formula, space group, method, mean electron effective mass [electron masses]
Cs2PuI2Br4, "I4/mmm, #139", r²SCAN+rVV10, 26.00
NaLi2CuH4, I-42m, r²SCAN, 0.53
K3ZnFe2F9, "C2, #5", r²SCAN+U, 0.52
Zn2Si2SbAs3, "C2, #5", r²SCAN, 0.17
CdIn2F8, C2/m, r²SCAN, 0.46
WMoS4, "Amm2, #38", r²SCAN+rVV10, 0.69
LaInF6, "Fm-3m, #225", r²SCAN, 0.83
Cs3LiNp3S8, "R-3m, #166", r²SCAN+rVV10, 41.00